Compound  Symmetry  Functional  Magnetic moment per atom [Bohr magnetons per atom]
tetragonal Ba1 O4 Tl2  I4/m  r2SCANh  0.00
orthorhombic Ge2 N2 Te1  Cmc21  r²SCAN  0.00
triclinic Ge4 S6 Th1  P-1  r2SCAN+rVV10  0.00
triclinic Cl17 I2 Li1 Rb4 Sn8 Te1  P1  HSEsol  0.00